compound  symmetry  theory  result
Y3Sb2P  No. 164  r2SCAN+rVV10  elastic constant (C11) 128 GPa; elastic constant (C12) 37.3 GPa; elastic constant (C13) 52.5 GPa; elastic constant (C33) 121 GPa; elastic constant (C44) 63.6 GPa; elastic constant (C14) 19.3 GPa
Y2RuAuC  P4/mmm  r2SCAN  elastic constant (C11) 219 GPa; elastic constant (C12) 44.8 GPa; elastic constant (C13) 60.7 GPa; elastic constant (C33) 412 GPa; elastic constant (C44) 36.1 GPa; elastic constant (C66) 41.6 GPa
BaSrMgAsP  No. 36  r2SCAN+rVV10  elastic constant (C11) 84.3 GPa; elastic constant (C12) 15.8 GPa; elastic constant (C13) 28.7 GPa; elastic constant (C22) 56.0 GPa; elastic constant (C23) 34.3 GPa; elastic constant (C33) 78.4 GPa
La2Pd2GeSb  No. 187  r2SCAN  elastic constant (C11) 151 GPa; elastic constant (C12) 99.8 GPa; elastic constant (C13) 52.8 GPa; elastic constant (C33) 105 GPa; elastic constant (C44) 32.3 GPa
Mg2NbIr3  Cmmm  r2SCAN  elastic constant (C11) 346 GPa; elastic constant (C12) 96.6 GPa; elastic constant (C13) 131 GPa; elastic constant (C22) 339 GPa; elastic constant (C23) 136 GPa; elastic constant (C33) 276 GPa
RbF4  No. 1  r2SCAN  elastic constant (C44) 5.6 GPa; elastic constant (C55) 9.8 GPa; elastic constant (C66) 7.9 GPa; elastic constant (C14) 0.0 GPa; elastic constant (C15) -2.8 GPa; elastic constant (C16) 1.4 GPa
BaMn(PO4)ClF  No. 14  r2SCAN+U  elastic constant (C46) -12.1 GPa
TaMo8  No. 139  r2SCAN  elastic constant (C11) 480 GPa; elastic constant (C12) 160 GPa; elastic constant (C13) 158 GPa; elastic constant (C33) 481 GPa; elastic constant (C44) 103 GPa; elastic constant (C66) 107 GPa
MnP-type PdGe  Pnma  r2SCAN  elastic constant (C11) 199 GPa; elastic constant (C12) 122 GPa; elastic constant (C13) 99.7 GPa; elastic constant (C22) 157 GPa; elastic constant (C23) 121 GPa; elastic constant (C33) 195 GPa
Ho2O3  C2/m  r2SCAN  elastic constant (C46) 8.2 GPa
LaRu4P4  No. 123  r2SCAN  elastic constant (C11) 266 GPa; elastic constant (C12) 134 GPa; elastic constant (C13) 86.3 GPa; elastic constant (C33) 158 GPa; elastic constant (C44) 20.4 GPa; elastic constant (C66) 139 GPa
ordered Mg0.25Zn0.75O  No. 8  r2SCAN  elastic constant (C11) 199 GPa; elastic constant (C12) 110 GPa; elastic constant (C13) 112 GPa; elastic constant (C22) 210 GPa; elastic constant (C23) 119 GPa; elastic constant (C33) 200 GPa
CaTiGeO5  C2/c  r2SCAN  elastic constant (C44) 37.5 GPa; elastic constant (C55) 94.7 GPa; elastic constant (C66) 44.5 GPa; elastic constant (C15) 43.5 GPa; elastic constant (C25) 7.0 GPa; elastic constant (C35) -15.2 GPa
Sr3Al2Ge4  C2/m  r2SCAN  elastic constant (C44) 24.5 GPa; elastic constant (C55) 23.4 GPa; elastic constant (C66) 28.8 GPa; elastic constant (C15) -2.4 GPa; elastic constant (C25) -10.3 GPa; elastic constant (C35) -2.1 GPa
Pd2SnSi  P21/m  r2SCAN  elastic constant (C11) 181 GPa; elastic constant (C12) 113 GPa; elastic constant (C13) 98.8 GPa; elastic constant (C22) 141 GPa; elastic constant (C23) 106 GPa; elastic constant (C33) 143 GPa
Rh7Pt3  C2/m  r2SCAN  elastic constant (C44) 167 GPa; elastic constant (C55) 115 GPa; elastic constant (C66) 163 GPa; elastic constant (C15) 19.7 GPa; elastic constant (C25) 1.2 GPa; elastic constant (C35) -21.7 GPa